First-principles data

r²SCAN predicts that La$_{4}$Zn in I4/mmm has a width of the hyperbolic region of 0.00 eV and an average interband contribution to Im(ε) in the 800–2500 nm range of 38.

r²SCAN predicts that Sr$_{2}$Rh$_{3}$ZnGa$_{4}$ in P-4m2 has a Ga 4p orbital occupancy per atom of 2.3 and an occupied Ga 4p band centre relative to E$_{F}$ of -2.75 eV.

r²SCAN predicts that La$_{2}$RuGa$_{6}$ in Fm-3m has a real relative permittivity (n² − k²) at 633 nm of 6.2 and an ε″(633 nm) of 22.

r2SCAN+rVV10 gives C18H24K2O8S2 in P-1 an absolute value of eQV_zz/h at the sulfur nucleus of 0.995 MHz and a max. NQR freq. (S) of 0.567 MHz.

r²SCAN predicts that Ca$_{4}$Pt$_{3}$Cu in Pmm2 has a volume of 23.0 Å3/atom.

r2SCAN shifted to the HSE06 gap gives Pu$_{2}$F$_{5}$ in C2/c a 589 nm refractive index along an indicatrix axis inclined at 24° to a of 0.74, a refractive index for 589 nm light polarised parallel to the b-axis of 0.66 and a RI at 589 nm (13° from the c axis) of 1.81.

r²SCAN gives Ti$_{3}$Si in P4$_{2}$/n a magnetic moment of 0.00 μB per atom.

HSE06 gives Mg$_{2}$CrWO$_{6}$ in P2$_{1}$/c a calculated E$_{gap}$ of 0.99 eV.

r²SCAN gives CrMnB in C2/m (remark: metallic, and in good metals electrons carry most of the heat) a K/G of 1.02, a speed of sound (longitudinal) of 7.68 km/s, a shear-wave speed c$_{s}$ of 5.01 km/s, a Debye velocity of 5.49 km/s, a θ$_{D}$ of 773 K and a minimum lattice thermal conductivity κ$_{min}$ of 2.2 W m⁻¹ K⁻¹.

r²SCAN predicts that Ho$_{2}$OsGe$_{2}$ in C2/m has a N(E$_{F}$) of 0.44 per eV per atom.

r2SCAN+rVV10 predicts that Sr$_{5}$As$_{2}$OS in P4/mmm has a Sr–O nearest-neighbor distance of 2.37 Å, a Sr–S nearest-neighbor distance of 2.83 Å and a Sr–As nearest-neighbor distance of 3.29 Å.

r2SCAN+rVV10 predicts that K$_{3}$Tl$_{3}$PbBr$_{8}$ in R-3m has a conduction-band effective mass parallel to the ab plane of 0.86 mₑ and a conduction-band effective mass along c of 0.48 mₑ.